Simulation summary

Task: estimate the DFT-PBEsol result for ordered Ga0.8Al0.2P (R3m).
Answer: bulk modulus 85 GPa

Q: What does DFT-HSE06 give for TaNi2 (P6/mmm)?
A: The formation energy is -0.06 eV per atom.

Q: What does SOGGA give for PbVO2H (P4/mmm) (remark: not the ground state; doubtful)?
A: The lowest optical phonon at the zone centre (negative if imaginary) is 81.35 cm⁻¹.

Task: estimate the DFT (LDA) result for Mg2LaAs2 (P-3m1).
Answer: calculated band gap 0.00 eV